DFT results

BaCa3Te4 in P4/mmm | LDA | volume per atom 33.1 Å³ per atom
Sn$_3$Ti$_2$S$_7$Se$_3$ in P3m1, +0.75% uniaxial strain along [11-20] | rVV10 | volume per atom 23.2 Å³ per atom
ordered AgAlSe$_{1.5}$Te$_{0.5}$ in C2 | AM05 (remark: doubtful: it includes the strain energy of another functional's geometry) | E$_f$ -0.48 eV/atom
La4Se3S in Pm-3m, on the lattice of Y4Se3S | r2SCAN | average nearest-neighbor distance ⟨d$_{NN}$⟩ 2.853 Å | ⟨d⟩ from the La site to its 6 NNs 2.853 Å